First-principles data

formula  system  method  remark  minimum approach distance at an energy of 300 eV [Å]  minimum approach distance at an energy of 1000 eV [Å]  minimum approach distance at an energy of 3000 eV [Å]
isolated Ne⁰–Ir⁰ atom pair  lowest-energy electronic solution found, head-on encounter, energy as E_CM  scalar-relativistic CCSD(T)  not checked against measurements  0.731  0.520  0.3562